rev-vdW-DF2 gives an adsorbed Ru atom on the Al-terminated RuAl(100) surface precovered with 14.0 O atoms/nm² (periodic surface cell of 1.07 square nanometres) (remark: the surface itself rearranges; an adsorbed atom has sunk below the surface; an adsorbed state may be short-lived; the layer has a lower arrangement that the search missed; may include a further rebuilding of the surface) a minimum Ru(ads)-Ru(surf) bond distance of 2.39 Å and a nearest surface Al distance from adsorbate Ru of 2.42 Å.
r2SCAN ΔSCF on r2SCAN+rVV10 geometries predicts that an F atom (bonded to C; F-C 1.34 Å; one of 2 alike) of intact adsorbed hexafluoroacetylacetone (enol) on bare C54-TiSi2(001) (coverage 0.64 per nm²) (remark: not checked against measurements; the thin slab distorts; the surface is metastable, as it has a lower form) has a core-level F 1s binding-energy shift (relative to F bonded to C in gaseous Hhfac, 1.34 Å from its heavy neighbour, after adding the adsorbate-free surface's work function) of -1.94 eV, an initial-state part of the F 1s shift (relative to F bonded to C in gaseous Hhfac, 1.34 Å from its heavy neighbour, after adding the adsorbate-free surface's work function) of 0.01 eV and a final-state (screening) part of the F 1s shift (relative to F bonded to C in gaseous Hhfac, 1.34 Å from its heavy neighbour, after adding the adsorbate-free surface's work function) of -1.95 eV.